First-principles data

## Ag2 As1 F1 In2 in P4mm, pressure: 10 GPa
LDA results
atomic volume: 16.9 A^3/atom

## C1 N4 Nb3 V2 in Amm2, under biaxial strain of +4.5% in the (010) plane, other dimensions fixed
r²SCAN results
mean nearest-neighbour distance: 2.227 angstrom
shortest Nb–X distance (X in the first shell): 2.232 angstrom
longest Nb–neighbour distance in the first coordination sphere: 2.312 angstrom

## Br1 P1 Ru1 in P-6m2, pressure: 1 GPa
HSE03 results
calculated band gap: 0.00 eV

## CoSnS3 in R3c, spins ferromagnetic
HSE results
calculated band gap: 0.00 eV

## HfMoSi in P3m1
r²SCAN results
density of states N(E) averaged over approximately E_F ± 0.2 eV: 0.489 states/eV per atom
mean magnitude of the group velocity on the Fermi surface: 4.112 10⁵ m/s

## C2 Mo1 Ta1 in P4/mmm
MACE-MPA-0 (machine-learned potential) results
atomic volume: 10.9 A^3/atom

## TaZn2 in Fd-3m
GGA-PBE results
lattice parameter a: 7.103 angstrom
volumetric mass density: 11.55 g/cc
mean nearest-neighbour distance: 2.656 angstrom

## Ge1 O6 Si2 in C222, uniaxially strained by +2% along [001]
rigid-ion Morse (force field) results
E(ε) − E(0): 1.655 meV atom⁻¹
stress along the uniaxial loading direction (positive for tension): 1.837 GPa